DFT results

We ran MACE-MPA-0 (machine-learned potential) on hexagonal W₃Nb₂C₂N₃ in P6̄m2 and found that its formation energy per atom is -0.33 eV atom⁻¹.